Computed values

- bare zinc-blende ZnS(110), surface Zn atom (bonded to 3 S; 0.5 Å below the surface's top heavy atom; one of 6 alike): r2SCAN+rVV10 length of the shortest zinc–sulfur bond 2.25 Å, longest Zn-S bond distance 2.27 Å